DFT results

1. calcium titanate (CaTiO$_{3}$) (space group P2$_{1}$/c, #14): r2SCAN hole effective mass at 5° from the a* axis 3.4 m0, hole mass along the b-axis 5.5 m0, hole effective mass m$_{h}$* at 5° from [001] 7.8 m0
2. Li$_{2}$AgZnF$_{6}$ (space group P1, #1): HSE06 calculated electronic band gap 2.90 eV
3. BaLa$_{4}$Se$_{5}$ (space group C2/m, #12): r²SCAN+rVV10 absorption cross section per unit volume of a small sphere in water from 400 to 700 nm 22 μm²/μm³, absorption cross section per unit volume of a small sphere in water from 700 to 1350 nm 28 μm²/μm³
4. BaInMoF$_{6}$ (space group P$\bar{3}$, #147): r²SCAN+U shifted to the HSE06 gap refractive index at 589 nm (E ⊥ c) 1.77, RI at 589 nm (along c) 1.98